Calculated properties

formula	system	method	remark	volume per cation [Å3]	mean in-plane stress (tensile positive) [GPa]
t-HfO₂:Sc (P42/nmc) with 6.25% Sc on the cation sublattice and 1.56% charge-compensating V_O on the O sublattice	lattice-matched to the polar phase's (111) plane under -3% biaxial strain, own minimum-energy orientation, cation disorder from a single Hf₃₀Sc₂O₆₃ SQS	r2SCAN+rVV10	the tetragonal cell is distorted, and is tetragonal only on average	33.78	1.9